With r2SCAN meta-GGA, we obtain for Sr$_{6}$SiGeN$_{6}$ (No. 146) a calculated band gap of 0.42 eV. Calculations on the (10-10) face of Sc-Co-Pd-Zn compound Sc$_{4}$CoPd$_{2}$Zn (No. 166) (5.3 Å film) with HSE06 hybrid DFT yield a calculated band gap of 0.00 eV.